1. MnSc2S3 in Immm: DFT-PBEsol (remark: not the ground state) density of states within about 0.4 eV of the Fermi level 0.506 states/eV per atom, spin polarisation near the Fermi level -20.06 %, largest spin moment on one atom 3.904 μB, Drude plasma energy (mean over directions) 4.687 eV, resistivity times mean free path, ρλ (mean over directions) 12.37 10⁻¹⁶ Ω m², energy of mixing from ScS and MnS in the Fm-3m structure -3.281 meV/atom
2. NbTiN2 in P-3m1: PET-OMat-S (machine-learned potential) volume 11 Å³/atom
3. Zn3AlGaO6 in Pm: DFT-PBE volume 11 Å³/atom
4. antifluorite dimagnesium stannide (1 1 1) surface, film 15.7 angstroms in thickness: DFT-PBE electron affinity 3.2 eV
5. PtGe2 (platinum digermanide) in Pnnm, (0 1 0) facet, film 9.3 angstroms in thickness: DFT-r2SCAN work function 4.8 eV
6. Al2ScYN4 in P2/m, neutral vacant Y site (Va(Y)), vs. pure elements, 32 atoms/cell: DFT-PBEsol formation energy 8.0 eV
7. ordered Hf0.25Ti0.75N in R-3m: DFT-PBEsol lattice constant a 3.036 Å, lattice constant c 29.57 Å
8. GeWO5 in Pmma: DFT-r2SCAN (remark: doubtful: it includes the strain energy of another functional's geometry) formation energy -1.8 eV/atom
9. GaAl2PAs2 in I-4m2: GFN1-xTB (tight binding) volume 22 Å³/atom
10. Ag2Pd, film with its surfaces parallel to the (001) planes, ~9 Å thick ({110} of the parent cubic lattice): RPBE density of states at the Fermi level 0.260 states/eV per atom
11. Al4ZnPt (1 0 0) surface in I422, film 12.3 angstroms in thickness: DFT (LDA) mean distance to the nearest neighbour 2.529 Å, distance between the film's outermost nuclei 10.73 Å, shortest distance between two atoms 2.467 Å
12. InGaZnO4 (indium gallium zinc oxide) in R3m, neutral antisite Ga on the In sublattice (Ga(In)), supercell of 28 atoms: PBE+D3(BJ) computed widest gap near the Fermi level 1.168 eV, computed gap between filled and empty levels 1.168 eV [experiment: undoped InGaZnO4 (R-3m): band gap 3.5 eV (single crystal)]
13. LiInO in Cmmm, neutral vacant Li site (Va(Li)), -0.8% biaxial strain in the (110) plane of the ordered structure, 24-atom supercell: DFT (LDA) mean outward shift of the defect site's first shell of neighbours 0.134 Å, largest shift of a host atom 0.409 Å
14. SnGe2Si2 in Cm, As substituting for Si (site 3 of 4), 1 in 12: DFT-PBE lattice constant a 7.202 Å, lattice constant b 4.152 Å, lattice constant c 16.91 Å, mean distance from the doped site to its 4 nearest neighbours 2.640 Å, change in volume per atom 1.053 %
15. GaInNAs (11-20) surface in P3m1, film 3.7 angstroms in thickness: DFT-r2SCAN mean distance to the nearest neighbour 2.031 Å, distance between the film's outermost nuclei 2.937 Å, shortest distance between two atoms 1.833 Å
16. Al3PAs2 in Imm2, P-site C (C(P)), on 1 of 5 sublattice sites: DFT-PBE (remark: doubtful: it includes the strain energy of another functional's geometry) substitution energy 2.5 eV